Y₂OS₂ [P2₁/c, No. 14], conduction-band electrons | r2SCAN+SOC | Seebeck coefficient at 900 K (doping 1e+18 per cm³): -792 μV/K | Seebeck coefficient at 900 K (doping 1e+19 per cm³): -593 μV/K | Seebeck coefficient at 900 K (doping 1e+20 per cm³): -395 μV/K | Seebeck coefficient at 900 K (doping 1e+21 per cm³): -195 μV/K